r2SCAN fit to orders, Monte Carlo predicts that NaMn2CuAs2 (I41md) (transition: Néel) has a Néel temperature by the fit to orders of 307 K.
r2SCAN+rVV10 gives Ga2SnGe2Te3 (R3m, rhombohedral) a formation energy of -0.25 eV per atom.
r2SCAN predicts that Co2RhPt (P4/mmm, tetragonal) has a computed band gap of 0.00 eV.
PBE gives zircon-type TmCrO4 (remark: 4f moments left out) a largest atomic moment of 0.75 μB, a magnetisation of 0.15 T, a size of the spin polarisation at Fermi level of 100 % and a lead of parallel spins over the best other order of 13 meV per magnetic atom.
r2SCAN gives rubidium fluosilicate (Fm-3m, cubic) a volume of 16.5 Å³ per atom.
r2SCAN predicts that U2AsN2 (P-3m1) has a largest atomic moment of 1.31 μB, a magnetisation of 0.40 T, a size of the spin polarisation at Fermi level of 100 % and a lead of parallel spins over the best other order of 19 meV per magnetic atom. Experiment gives U2AsN2 (P-3m1) an ordered moment of 1.3 μB (for U, 4.2 K).
r2SCAN predicts that RaBaCoF6 (I4mm, tetragonal) has a density of 6.39 g/cm³.
HSE06 gives CsTlCl4 (I41/a, tetragonal) a computed least direct gap of 3.97 eV.
r2SCAN gives Li4SmPb2 (Imma, orthorhombic) (remark: 4f moments left out) a net magnetic moment of 0.00 μB per atom.
r2SCAN predicts that Li3Cu2Ag4Al3 (I4/mmm, tetragonal) has a density of 6.30 g/cm³, an energy above competing phases of 11 meV/atom, a cohesive energy of 3.11 eV/atom and a states at Fermi level of 0.27 per eV per atom.
r2SCAN+U+rVV10 gives MnWI5 (C2221, orthorhombic) a formation energy of -0.40 eV per atom.
PBE gives LaCuO (I4/mmm, tetragonal) a largest atomic moment of 0.04 μB, a magnetisation of 0.04 T and a size of the spin polarisation at Fermi level of 7 %.
r2SCAN+U+rVV10 gives MgTiSeCl3 (P3m1, trigonal) a volume of 22.7 Å³ per atom.
r2SCAN+rVV10 predicts that Cs2PdSb2 (Cmcm, orthorhombic) has a volume of 38.4 Å³ per atom.
r2SCAN+rVV10 gives RbIBr2 (Pnma) a density of 4.28 g/cm³, an energy above competing phases of -54 meV/atom and a cohesive energy of 2.40 eV/atom. Measurements on it find a density of 3.84 g/cm³ (orthorhombic).
PBEsol+DMFT at 600 K with a fixed double counting, paramagnetic predicts that Mn3Rh4As (Im-3m, cubic) (double counting: fixed, kelvin: 600) has a paramagnet's gap by DMFT of 0.0 eV, a paramagnet's largest lasting local moment along one axis by DMFT of 3.9 μB and a largest instantaneous local moment along one axis by DMFT of 4.04 μB.